Calculated properties

At the VASP (PBEsol with hybrid band edges) level, magnesium-doped CuAlO2 with a dopant concentration of 10^17.5 cm⁻³, grown at 890 °C with anion and copper shares of 1 and 1 respectively shows a log10 of the compensating charge per cm³ of 17.26 and a supersaturation of -0.661 eV.
At the DFT code (r2SCAN) level, 20% MoS2-alloyed WS2:Nb (N_Nb = 10^20.6 cm⁻³, T_growth = 1000 °C, anion share = 0.8) (remark: an upper limit) shows a log10 of the compensating charge per cm³ of 12.
At the VASP (PBEsol) level, GaP, doped with 10^16.4 cm⁻³ Be, grown at 480 °C with anion share 0.8 and 10^−3.5 bar of hydrogen, annealed at 350 °C (remark: an upper limit) shows a log10 of the compensating charge per cm³ of 12.
At the HSE (25% exact exchange in Si, 33% in Ge) defect energies with mass action level, Ge with 50% Si, doped with 10^19.5 cm⁻³ Ga, grown at 900 °C (remark: an upper limit) shows a log10 of the compensating charge per cm³ of 12.
According to our DFT code (r2SCAN), magnesium-doped CuGaO2 with a dopant concentration of 10^17.7 cm⁻³, grown at 625 °C with anion and copper shares of 0.5 and 1 respectively (remark: an upper limit) has a log10 of the compensating charge per cm³ of 12.
According to HSE (33% exact exchange) defect energies in mass action, GaP, doped with 10^15.6 cm⁻³ Be, grown at 750 °C with anion share 0 (remark: an upper limit) has a log10 of the compensating charge per cm³ of 12.
At the VASP (PBEsol) level, CuGaO2 grown at 630 °C with copper share 1 and anion share 0.66, incorporating 22% CuScO2 and 10^20.46 magnesium dopant atoms per cm³ shows a log10 of the compensating charge per cm³ of 15.42.
According to our DFT code (r2SCAN), GaSb doped to 10^19.35 cm⁻³ with zinc, grown at 400 °C in 10^−4 bar of hydrogen with the anion chemical potential a fraction 0.5 of the way from the anion-poor to the anion-rich limit, and subsequently annealed at 350 °C (remark: an upper limit) has a log10 of the compensating charge per cm³ of 12.
According to our DFT code (r2SCAN), ZnTe grown at 700 °C (anion share 0.4) with P at a doping level of 10^17 cm⁻³ (remark: an upper limit) has a log10 of the compensating charge per cm³ of 12.
According to VASP (PBEsol with hybrid band edges), MoSe2 grown at 900 °C (anion share 0.65) with Nb at a doping level of 10^20.7 cm⁻³ (remark: an upper limit) has a log10 of the compensating charge per cm³ of 12.
At the DFT code (r2SCAN) level, MoTe2 grown at 650 °C (anion share 0.3) with Nb at a doping level of 10^20.52 cm⁻³ (remark: an upper limit) shows a log10 of the compensating charge per cm³ of 12.
According to VASP (PBEsol), Si:B ([B] = 10^20.02 cm⁻³) grown at 900 °C (remark: an upper limit) has a log10 of the compensating charge per cm³ of 12.